First-principles data

[r²SCAN+D3(BJ)] Nb3Te2 [Fmmm]: density of states within about 0.4 eV of the Fermi energy = 0.519 states/eV per atom
[r²SCAN+rVV10] CsMnBr3 [P63/mmc] (remark: not the ground state): calculated band gap Eg = 2.1 eV